Q: What does hybrid DFT (HSE06) give for a P–Y defect pair (PGe–YGe) in alpha-quartz germanium oxide (defect charge +1, electron spin 1/2, point symmetry ~C1) (remark: a lower, rearranged state exists)?
A: The net spin on all the Ge atoms is -0.01 electrons, the net spin on all the O atoms is 1.02 electrons, the net spin on all the P atoms is 0.00 electrons and the net spin on all the Y atoms is -0.01 electrons.

Task: estimate the r2SCAN+rVV10 on r2SCAN geometries result for one impact of a neutral 50 eV Ar atom on aminated monoclinic HfO2(001), with 3.8 bridging NH2 and 3.8 bridging OH per nm², after adding 3.8 HF per nm² (normal-incidence trajectory, lateral offset 0.12 Å from F (0.3 Å above top) and 1.94 Å from Hf (0.8 Å below top), T = 0 K, evaluated when the force on the projectile is greatest) (remark: not checked against measurements; one trajectory, not a mean).
Answer: potential energy (relative to the slab at rest and the projectile far away) 17.74 eV

Q: What does DFT-LDA give for polar orthorhombic (Pca21) Hf0.5Zr0.5O2 with Ba on 6.25% of the cation sites and compensating vacancies on 3.12% of the O sites ((001) film at 0% biaxial strain, one quasi-random Hf15Zr15Ba2O62 cell, single domain, axis 1 the long one and 3 along the polarization as counted from fluorite) (remark: not checked against measurements)?
A: The piezoelectric constant e33 is -1.77 C/m², the piezoelectric constant e31 is -1.17 C/m², the piezoelectric constant e32 is -1.91 C/m², the piezoelectric constant e15 is -0.19 C/m² and the piezoelectric constant e24 is 0.55 C/m².

Q: What does DD-PBE0 on HSE06 geometries give for S on N's site next to Ti on Al's site in wurtzite AlN [P63mc] (charge 0, spin 1, about C3v symmetry, nucleus: Al with 4 N at 1.84 to 1.91 Å, 3.19 Å from the atom with the most spin, mean of 6 alike)?
A: The quadrupole coupling eQVzz/h of ²⁷Al is -4.10 MHz and the net spin on the atom (in its Voronoi cell) is 0.011 electrons.

Task: estimate the DFT (r2SCAN) result for a Ga atom (bonded to 4 O; 3.81 Å from the defect) at an O vacancy holding one H (charge -1; as H on metal; the missing O was bonded to 3 Ga; nearest metals Ga at 1.6 Å, Ga at 1.7 Å, Ga at 2.2 Å, Zn at 3.3 Å and Ga at 3.5 Å) in amorphous Ga-Zn mixed oxide with a molar Ga-to-Zn ratio of 2:1 (remark: such values missed their lab check; a learned potential made the glass; metals trap two of the electrons).
Answer: quadrupole coupling C_Q of ⁷¹Ga -6.3 MHz and field-gradient asymmetry η 0.19

Q: What does PBEsol ΔSCF on r2SCAN+rVV10 geometries give for a C atom (in C2H5; bonded to 2 H and C, and to Pt of the surface; one of 2 alike) of the adsorbed product of the step ZnEt* → Zn* + Et* (earlier: ZnEt2 dissociates at its bond to Et) on adsorbate-free Pt (111) facet (coverage 0.94 × 10¹⁴ cm⁻²) (remark: its lab check passed, but had no case like this; the program warned about the relaxation's electronic state; the product may have lower forms)?
A: The core-level C 1s binding energy (from the Fermi level, calibrated to one measured line) is 283.33 eV.

Task: estimate the DD-r2SCAN result for a S–vacancy defect pair (SAs–VAs) in gallium(III) arsenide (spin state with total moment 1 μB for defect charge +1 and 0 μB for defect charge 0) (remark: one charge is never the lowest (negative U); one vibration describes it poorly; from an extrapolated curve; such values missed their lab check).
Answer: Huang Rhys factor (charge +1, from the geometry of charge 0) 51

Task: estimate the rev-vdW-DF2 result for Al(C<sub>2</sub>H<sub>5</sub>)<sub>3</sub>* dissociation to Al(C<sub>2</sub>H<sub>5</sub>)<sub>2</sub>* + C<sub>2</sub>H<sub>5</sub>* on Ir-precovered IrAl(110) (Al/Ir termination, 15.6 Ir adatoms nm⁻²) (supercell area of 1.02 nm²) (remark: this method missed its lab check on clean surfaces' barriers; a bond is so stretched that an adsorbate may be little more than its pieces; an adsorbed state may be short-lived; it may split as it lands; no saddle, as the path falls straight to the products).
Answer: energy of the proposed path's top above the adsorbed reactant 0.05 eV

Q: What does hybrid DFT (HSE06) give for Al adatom on free-standing monolayer SnO (remark: the same atoms are lower as another defect; depends on the cell's size; not checked against measurements)?
A: The binding energy of the free neutral atom to the sheet (positive if bound) is 2.31 eV.

Q: What does r2SCAN+rVV10 give for one F atom interacting with a free-standing 1H-WS<sub>2</sub> monolayer containing one V_S on its top face (at the TS for diffusion through the layer) (remark: bonds of the sheet break open)?
A: The net spin moment is 1 μB.

Task: estimate the DFT (PBEsol) result for polar orthorhombic (Pca21) ZrO2 with N on 3.12% of the anion sites and Cl on 3.12% of the anion sites (stress-free, Zr32O60N2Cl2 cell, single domain, axis 1 the long one and 3 along the polarization as counted from fluorite) (remark: not checked against measurements).
Answer: elastic constant C44 76 GPa, elastic constant C55 80 GPa and elastic constant C66 112 GPa

Task: estimate the r2SCAN+rVV10 result for the ligand transfer F* + SiF3Cl → Cl* + SiF4, which hands Cl to a top Ga atom (originally bonded to 3 F and 2 O) on F-terminated β-Ga<sub>2</sub>O<sub>3</sub>(010) (11.6 F/nm²) (1.37 nm² supercell) (remark: the surface is metastable, as it has a lower form).
Answer: zero-point correction to the activation barrier (from the adsorbed state) -0.01 eV, zero-point correction to the transition-state energy (relative to the separated reactants) 0.03 eV and zero-point correction to the adsorption energy before reaction 0.04 eV